{"formula": "CsAs2Te4", "sg": "P-1, #2", "xc": "r²SCAN+rVV10", "mean atomic volume [Å³ per atom]": 36.8}